r2SCAN+U gives the (100) surface plane of MnO (P4_2/mnm) an ionization potential (IP) of 4.41 eV.